DFT results

Calculations on ScAl3N4 in Pm (+3% biaxial strain in the (100) plane) with PBEsol on HSE06 bands+SOC yield a spherically averaged electron mobility μn (300 K) of 337.3 cm² V⁻¹ s⁻¹, a directionally averaged electron mobility in the plane of the applied strain at room temperature of 418.2 cm² V⁻¹ s⁻¹, an electron mobility perpendicular to the strained plane at room temperature of 175.5 cm² V⁻¹ s⁻¹, an orientation-averaged mobility of holes at room temperature of 32.34 cm² V⁻¹ s⁻¹, a μh (strain-plane average, 300 K) of 18.16 cm² V⁻¹ s⁻¹ and a p-type carrier mobility at room temperature, perpendicular to the plane of applied strain of 60.70 cm² V⁻¹ s⁻¹.
Calculations on Ruddlesden-Popper Ba₂O₄Pb in I4/mmm with DFT-PBEsol yield a lowest zone-centre optic mode frequency (negative when imaginary) of 64.55 cm-1, a mean electronic dielectric constant ε∞ of 5.141 and a static refractive index n(0) averaged over directions of 2.268.
With PET-MAD-S 1.6 (machine-learned potential), we obtain for Al₂As₂GaP in I-4m2 (-2% axial strain in the [001] direction) a Tr(κL)/3 at room temperature of 35.30 W m-1 K-1, a lattice contribution to the thermal conductivity normal to the c axis at room temperature of 40.26 W m-1 K-1 and an average lattice thermal conductivity of the isotopically pure crystal at room temperature of 35.83 W m-1 K-1.
Calculations on ordered InP₀.₈Sb₀.₂ in Imm2 with DFT (LDA) yield a cell volume per atom of 26.5 Å³/atom.
Calculations on F₆SbTl in C2/m (-1% equibiaxial strain in (001)) with HSE06+BSE yield an EB of the lowest-lying direct exciton of 2.417 eV, a photon energy of the first optically allowed exciton resonance of 3.577 eV and a 589 nm refractive index with excitonic contributions included of 1.726.
Calculations on BaCaO₆RaS in F-43m with DFT-r2SCAN yield a conduction-band effective mass of 0.49 m0.
Calculations on CsKAg2ZrS4 in P2 with DFT-r2SCAN yield a lowest zone-centre optic mode frequency (negative when imaginary) of 22.39 cm-1, a mean electronic dielectric constant ε∞ of 4.300 and a static refractive index n(0) averaged over directions of 2.074.
Calculations on AlAu₂CaGa in I-4m2 (in the CaZn₂GaAl lattice) with DFT-HSE06 yield a calculated E_gap of 0.00 eV.
Calculations on w-BN in P6₃mc (+1.2% axial strain in the [1-100] direction) with DFT-r2SCAN yield a strain energy of 2.319 meV atom⁻¹ and a uniaxial stress (tension positive) of 11.05 GPa.
Calculations on AgCuSb in F-43m (-4.5% equibiaxial strain in (001)) with DFT-r2SCAN yield a mass density of 8.547 g cm⁻³, an average nearest-neighbor distance ⟨dNN⟩ of 2.652 Å, a shortest Sb–neighbor distance in the first coordination shell of 2.652 Å, a distance from antimony to the furthest atom in its first coordination sphere of 2.652 Å and a perpendicular strain ε⊥ along the (001) normal of 6.962 %.
With LAK, we obtain for In4S4TeSe in Imm2 (remark: doubtful: it includes the strain energy of another functional's geometry) a formation energy from the elements of -0.76 eV/atom.
Calculations on Pd₂Ti in I4/mmm (-3% axial strain in the [001] direction) with DFT-r2SCAN yield a cell parameter a of 3.283 Å, a cell length c of 8.408 Å, a mass density of 9.553 g cm⁻³, an average nearest-neighbor distance ⟨dNN⟩ of 2.681 Å, a shortest Pd–neighbor distance in the first coordination shell of 2.681 Å and a distance from palladium to the furthest atom in its first coordination sphere of 3.283 Å. Experiment gives unstrained Pd2Ti (MoSi2 type, I4/mmm) a = 3.24, c = 8.48 Å.
With DFT-PBEsol, we obtain for KScO2 in P63/mmc a calculated E_gap of 3.70 eV.
Calculations on AsC₂P₃V₄ in Pm with rVV10 yield an average bond length from As to its 3 closest atoms of 2.557 Å and an average bond length from P to its 3 closest atoms of 2.438 Å.
With PET-OMat-S (machine-learned potential), we obtain for AsCaClSr in R3m a C44 of 10.94 GPa, a Poisson's ratio (Hill) of 0.299, a speed of sound (longitudinal, polycrystalline) of 3.744 km s⁻¹, a transverse sound velocity vt of the polycrystalline aggregate of 2.004 km s⁻¹ and a Debye temperature from elastic wave velocities of 215.2 K.
With DFT-HSE06, we obtain for Ag₂BaF₈ in I422 (remark: doubtful: it includes the strain energy of another functional's geometry) a formation energy from the elements of -1.88 eV/atom.
Calculations on BaNb₂O₆ in C2/m with DFT-r2SCAN yield a lowest zone-centre optic mode frequency (negative when imaginary) of 84.83 cm-1, a Tr(κL)/3 at room temperature of 3.782 W m-1 K-1 and an average lattice thermal conductivity of the isotopically pure crystal at room temperature of 3.788 W m-1 K-1.
With PBEsol+DMFT, we obtain for AsMoP in Cmc2₁ a calculated E_gap of 0.00 eV.
With PBEsol+D3(BJ), we obtain for CuC₄N₂H₄Cl₂ in C2/m (at a pressure of 3 GPa) a net magnetic moment μ of 0.08 μB per atom.
Calculations on Cl₆Cs₂LiTl in Fm-3m ((001) in-plane biaxial strain of +1.5%, no out-of-plane cell relaxation) with DFT-PBEsol (remark: without LO-TO splitting) yield an ω_max(Γ) of 253 cm-1.
Calculations on AuCa₂Sb in Fm-3m with DFT-PBEsol yield a Hill-averaged shear modulus GH of 30.38 GPa, a Hill-averaged Young's modulus of 76.05 GPa, a C11 of 102.8 GPa, a C12 of 25.15 GPa and a C44 of 25.77 GPa.
Calculations on Ca₂O₈Zr₃ in C2/m with DFT-PBEsol yield a Debye temperature from elastic wave velocities of 470.4 K.
Calculations on Cu₈Ru in I4/mmm with DFT-HSE06 yield a cell volume per atom of 12.2 Å³/atom.
Calculations on Ba₂O₆PdZr in Fm-3m with PET-OMAD-S (machine-learned potential) yield a cell volume per atom of 13.5 Å³/atom.